At the PET-OMat-S (machine-learned potential) level, the (001) orthorhombic iridium monosilicide surface (d_slab = 12.6 Å) shows a surface energy of 1.93 J/m².
According to SevenNet-0 (machine-learned potential), the (010) TiVO4 surface (Cmmm) (d_slab = 9.9 Å) has a surface energy of 0.49 J/m².
According to DFT (PBE), the (100) ThCr2Si2-type ScCo2Si2 surface (d_slab = 5.6 Å) (remark: doubtful: it includes the strain energy of another functional's geometry) has a surface energy of 2.30 J/m².
According to DFT (PBE), the (110) facet of molybdenum mononitride (MoN) (I4/mmm) (d_slab = 8.0 Å) (remark: doubtful: it includes the strain energy of another functional's geometry) has a surface energy of 1.62 J/m².